Simulation summary

We ran r²SCAN+D3(BJ) on a freestanding sheet of Fe2NiTe2 (Ibam, #72) (2 layers) and found that its average nearest-neighbor distance is 2.480 Å, its z_max − z_min of the atomic positions is 10.86 Å and its average interlayer spacing is 7.050 Å. When V10Mn(100) surface (C2/m, #12) (20.6 Å film) is calculated with r2SCAN meta-GGA, the average nearest-neighbor distance is 2.468 Å, the film thickness (nucleus to nucleus) is 19.57 Å and the separation of the closest pair of atoms is 2.300 Å. When WPtCu(100) surface (P4/nmm, #129) (5.5 Å film) is calculated with r2SCAN meta-GGA, the average nearest-neighbor distance is 2.523 Å, the film thickness (nucleus to nucleus) is 3.981 Å and the separation of the closest pair of atoms is 2.442 Å. When Co4PdNi(110) surface (Amm2, #38) (4.3 Å film) is calculated with DFT (PBEsol), the average nearest-neighbor distance is 2.339 Å, the film thickness (nucleus to nucleus) is 3.154 Å and the separation of the closest pair of atoms is 2.288 Å. We ran r2SCAN meta-GGA on the (001) surface of CaIrIn4 (Pmma) (14.9 Å film) and found that its average nearest-neighbor distance is 2.816 Å, its film thickness (nucleus to nucleus) is 13.11 Å and its separation of the closest pair of atoms is 2.621 Å. When Mg3IrCu(010) surface (Cmcm, #63) (16.4 Å film) is calculated with r2SCAN meta-GGA, the average nearest-neighbor distance is 2.641 Å, the film thickness (nucleus to nucleus) is 14.11 Å and the separation of the closest pair of atoms is 2.615 Å. We ran DFT (PBEsol) on Cu2SiTe3(010) surface (Fdd2, #43) (12.5 Å film) and found that its average nearest-neighbor distance is 2.517 Å, its film thickness (nucleus to nucleus) is 10.53 Å and its separation of the closest pair of atoms is 2.473 Å. When a freestanding sheet of W2S3Se (P21/m, #11) (2 layers) is calculated with r²SCAN+D3(BJ), the average nearest-neighbor distance is 2.424 Å, the z_max − z_min of the atomic positions is 9.615 Å and the average interlayer spacing is 6.240 Å. We ran r2SCAN meta-GGA on Ti2Mo3Si4(010) surface (P21/c, #14) (13.2 Å film) and found that its average nearest-neighbor distance is 2.473 Å, its film thickness (nucleus to nucleus) is 11.86 Å and its separation of the closest pair of atoms is 2.353 Å. When PbSnS3(010) surface (Pnma, #62) (7.8 Å film) is calculated with DFT (PBEsol), the average nearest-neighbor distance is 2.466 Å, the film thickness (nucleus to nucleus) is 8.380 Å and the separation of the closest pair of atoms is 2.369 Å. We ran HSE06+D3 on a sheet of SiSbSe3 (R-3) (2 layers) and found that its average nearest-neighbor distance is 2.401 Å, its z_max − z_min of the atomic positions is 10.59 Å and its average interlayer spacing is 6.939 Å. When CoGeTe(001) surface (Pbca, #61) (5.5 Å film) is calculated with HSE06 hybrid DFT, the average nearest-neighbor distance is 2.351 Å, the film thickness (nucleus to nucleus) is 3.928 Å and the separation of the closest pair of atoms is 2.277 Å.